Computed values

Ga₂O₃ in the amorphous phase, O atom (bonded to 3 Ga at 1.82 to 2.00 Å) (the lower in coupling of 2 such), quenched, defect-free, sample ID 7; LAK on r2SCAN geometries (remark: such values missed their lab check; a learned potential made the glass); oxygen-17 quadrupolar coupling C_Q: 5.57 MHz
InGaZnO₄ in the amorphous phase, O atom (neighbours In at 2.05 Å (which has 5 O), In at 2.10 Å (5 O), In at 2.15 Å (5 O)), pristine structure from quench run 4, 1 eV line broadening, absolute energy scale set by the measured peak of ZnO; r2SCAN with half a core hole (remark: such values missed their lab check; a learned potential made the glass); O K-edge NEXAFS peak position (5th of 5): 543.6 eV